Computed values

1. FeAgF4 in No. 63: r²SCAN+U modulus of rigidity 23.2 GPa, Young's modulus 62.4 GPa, Poisson's coefficient ν 0.34, mass per unit volume 4.83 g/cm^3, bulk modulus of elasticity 58.6 GPa, elastic anisotropy (universal index) 4.0
2. Cr2DyNdO8 in No. 22: HSE06 (remark: 4f levels left out) calculated smallest direct band-gap energy Eg,dir 2.29 eV
3. TaAsPCl13 in No. 36: r²SCAN+rVV10 principal EFG component Vzz at the Ta site -2.05 ×10²¹ V/m², EFG asymmetry (Ta) 0.28, Ta quadrupolar coupling magnitude 157 MHz, max. NQR freq. (Ta) 33.4 MHz, principal EFG component Vzz at the As site -17.5 ×10²¹ V/m², EFG asymmetry (As) 0.14
4. Co6MnSc5 in No. 71: r2SCAN distance between the nearest scandium and cobalt atoms 2.58 Å, distance between the nearest manganese and cobalt atoms 2.60 Å
5. Hf2MnRu in Fm-3m: r2SCAN spectral reflectance R(λ) at 450 nm 51 %, spectral reflectance R(λ) at 550 nm 49 %, spectral reflectance R(λ) at 633 nm 47 %, spectral reflectance R(λ) at 650 nm 47 %
6. InAg2Y in No. 225: r2SCAN absorptive part of the interband relative permittivity at 0.5 eV 16, absorptive part of the interband relative permittivity at 0.75 eV 12, absorptive part of the interband relative permittivity at 1 eV 22, absorptive part of the interband relative permittivity at 1.25 eV 23, absorptive part of the interband relative permittivity at 1.5 eV 20, absorptive part of the interband relative permittivity at 2 eV 24
7. Ra3MgTaNbO9 in P3m1: r2SCAN n-type DOS effective mass 1.3 m_e, CB effective density of states at 300 K 3.5e+19 cm⁻³, energy separation to the next conduction band 0.11 eV, effective mass of holes 2.6 m_e, hole DOS effective mass 10 m_e, effective DOS Nv (T = 300 K) 7.9e+20 cm⁻³
8. WO2F in C2/c: r²SCAN+U W spin moment magnitude (with SOC) 0.44 μB